DFT results

Formula & Symmetry & Case & Functional & Mean outward NN displacement Δr around the defect [Å] & Largest host-atom relaxation distance [Å] \\
\hline
Sn2SO3 & R-3m & neutral Sn vacancy (6-fold site), 24-atom cell & r2SCAN & 0.373 & 0.411 \\
In$_{9}$Ni$_{2}$K & No. 191 & neutral nickel monovacancy, 24-atom cell & PBEsol & -0.167 & 0.167 \\
AlB$_{3}$P$_{2}$As$_{2}$ & No. 160 & neutral aluminum-on-arsenic antisite (4-fold site), 32-atom cell & LDA & 0.078 & 0.080 \\
ordered Cd$_{0.25}$Zn$_{0.75}$O & No. 156 & neutral oxygen monovacancy (site 3 of 8), 48-atom cell & r2SCAN & -0.184 & 0.342 \\
ordered Sc$_{0.75}$In$_{0.25}$N & No. 65 & neutral nitrogen monovacancy (next to 1 In and 5 Sc), 32-atom cell & PBEsol & 0.045 & 0.224 \\
ordered Hf$_{1.5}$Zr$_{1.5}$AlN & No. 38 & neutral hafnium-on-zirconium antisite (14-fold site), 30-atom cell & PBEsol & -0.021 & 0.022 \\
ordered In$_{0.5}$Ga$_{0.5}$P$_{0.5}$Sb$_{0.5}$ & No. 156 & neutral antimony monovacancy (site 1 of 3), 36-atom cell & PBE & -0.400 & 0.650 \\
ordered Mg$_{0.5}$Zn$_{0.5}$O & No. 160 & neutral zinc-on-magnesium antisite, under +3% of biaxial strain in the (0001) plane ({111} on the underlying cubic axes), 28-atom cell & PBE & 0.015 & 0.019 \\
AlIn$_{2}$As$_{2}$Sb & No. 156 & neutral antimony monovacancy, 24-atom cell & PBEsol & -0.279 & 0.509 \\
Sn2GeSiO8 & Cmm2 & neutral Sn vacancy (site 1 of 2), 24-atom cell & PBEsol & 0.072 & 0.128 \\
SnTi$_{2}$Pb$_{3}$O$_{9}$ & No. 6 & neutral oxygen monovacancy (site 5 of 9), 30-atom cell & PBEsol & 0.125 & 0.220 \\
ordered TiSi$_{0.5}$Ge$_{0.5}$ & No. 12 & neutral germanium monovacancy, 32-atom cell & PBE & -0.058 & 0.154 \\
Hf2Ta3C5 & C2/m & neutral Ta vacancy (site 2 of 2), 30-atom cell & PBE & 0.090 & 0.117 \\
ordered Al$_{1.5}$Ga$_{0.5}$O$_{3}$ & No. 8 & neutral oxygen monovacancy (site 2 of 6), 30-atom cell & r2SCAN & -0.128 & 0.181 \\
metallic silver (Ag) & No. 12 & neutral vacancy (site 2 of 2), 27-atom cell & r2SCAN & -0.032 & 0.039 \\
Au$_{5}$Sb & No. 155 & neutral antimony monovacancy, 24-atom cell & PBEsol & -0.095 & 0.132 \\
potassium metatantalate (KTaO$_{3}$) & No. 123 & neutral tantalum monovacancy, under -1% of biaxial strain in the (001) plane, 30-atom cell & PBE & 0.096 & 0.166 \\
Co2P & I4/mmm & neutral P vacancy, under +1.5% of biaxial strain in the (001) plane, 24-atom cell & PBEsol & -0.059 & 0.059 \\
ordered MoSe$_{1.75}$Te$_{0.25}$ & No. 156 & neutral selenium monovacancy (site 3 of 7), 36-atom cell & PBE+D3(BJ) & -0.011 & 0.062 \\
NbTaTiC$_{3}$ & No. 107 & neutral titanium monovacancy, 30-atom cell & PBEsol & 0.059 & 0.076 \\
diantimony tritelluride (Sb$_{2}$Te$_{3}$) & No. 71 & neutral antimony monovacancy (site 2 of 2), 30-atom cell & PBEsol & 0.039 & 0.103 \\
TaWS2Se2 & P3m1 & neutral S vacancy (next to 3 W), 24-atom cell & PBE+D3(BJ) & -0.037 & 0.042 \\
ordered AlP$_{0.5}$As$_{0.25}$Sb$_{0.25}$ & No. 1 & neutral phosphorus monovacancy (site 2 of 2), 32-atom cell & PBE & -0.132 & 0.852 \\
ordered MgGe$_{0.5}$Si$_{0.5}$O$_{3}$ & No. 146 & neutral magnesium-on-germanium antisite, 40-atom cell & PBEsol & 0.119 & 0.165 \\